Calculated properties

* BH₃* → BH₂* + H* on Ir(111) already carrying 7.8 × 10¹⁴ Cl adatoms/cm², 1.03 nm² surface supercell: harmonic transition-state theory on RPBE//rev-vdW-DF2 (remark: the layer rearranges into a higher form than its reference, and a lower one may exist; an adsorbed state may be short-lived; the search may have missed a lower arrangement of the layer; the saddle is mainly another motion than the bond's breaking; further bonds break past the saddle) log10 of the site-normalized backward rate constant in s⁻¹ at unit coverages, 300 °C 13.1
* surface reaction SiH₄(ads) → SiH₃(ads) + H(ads) on Cp-covered Mo(110) (2.3 Cp nm⁻²), 1.75 nm² surface supercell: harmonic transition-state theory on rev-vdW-DF2 (remark: this method missed its lab check on clean surfaces' barriers) log10 of the site-normalized backward rate constant in s⁻¹ at unit coverages, 300 °C 9.2, log10(s_r) at 300 °C, with s_r the reactive sticking coefficient without blocking by the layer 0.0
* the reaction Si2H6* → 2 SiH3* on Si-terminated Mo3Si(110) precovered with 5.9 I per nm², 1.35 nm² cell: harmonic transition-state theory on optB88-vdW//rev-vdW-DF2 (remark: the same calculation in rev-vdW-DF2 missed its lab check on clean surfaces' barriers; an adsorbed state may be short-lived; the layer rearranges into a higher form than its reference, and a lower one may exist) log10 of the site-normalized backward rate constant in s⁻¹ at unit coverages, 300 °C 5.9
* reaction Ru(cymene)(chd)* → Ru(cyclo[C(C(CH3)2)CHCHC(CH3)CHCH])(chd)* + H* on Ru(10-11), chd: 1,3-cyclohexadiene, cymene: p-cymene: harmonic transition-state theory on r2SCAN+rVV10//rev-vdW-DF2 (remark: the same calculation in rev-vdW-DF2 missed its lab check on barriers; an adsorbate's ring lies on the surface, and has nearly left its metal) log10 of the site-normalized backward rate constant in s⁻¹ at unit coverages, 300 °C -23.3
* reaction Rh(MeCp)(chd)* + O* → Rh(cyclo[C(CH2)CHCHCHCH])(chd)* + OH* on Rh(111), chd: 1,3-cyclohexadiene: harmonic transition-state theory on rev-vdW-DF2 (remark: this method missed its lab check on barriers; an adsorbate's ring lies on the surface, and has nearly left its metal) log10 of the site-normalized backward rate constant in s⁻¹ at unit coverages, 300 °C -11.8
* splitting of adsorbed SiBr₂ into adsorbed SiBr and one bromine adatom on Si-terminated NbSi₂(101̄2) with silicon predeposited at an areal density of 15.6 atoms/nm², 1.53 nm² surface supercell: harmonic transition-state theory on RPBE//rev-vdW-DF2 (remark: the surface itself rearranges; the layer rearranges into a lower form than its reference; an adsorbed state may be short-lived; the layer has a lower arrangement that the search missed; the layer is metastable) log10 of the site-normalized backward rate constant in s⁻¹ at unit coverages, 300 °C 5.0
* I transfer to the surface (SiH₂I₂* → SiH₂I* + I*) on the Si-terminated (112) slab of tetragonal MoSi₂ with a preadsorbed Cl layer of 8.1 atoms nm⁻², 1.24 nm² surface supercell: harmonic transition-state theory on rev-vdW-DF2 (remark: this method missed its lab check on clean surfaces' barriers; the surface itself rearranges; the layer rearranges into a higher form than its reference, and a lower one may exist; the layer rearranges into a lower form than its reference; the layer has a lower arrangement that the search missed; may include a further rebuilding of the surface; the barrier may be too low, as DFT didn't follow the whole path) log10 of the site-normalized backward rate constant in s⁻¹ at unit coverages, 300 °C 3.3
* the reaction SiH3Cl* → SiH3* + Cl* on Ni/Si-terminated NiSi(111) precovered with 2.6 PF3 per nm², 1.16 nm² cell: harmonic transition-state theory on RPBE//rev-vdW-DF2 log10 of the site-normalized backward rate constant in s⁻¹ at unit coverages, 300 °C -5.2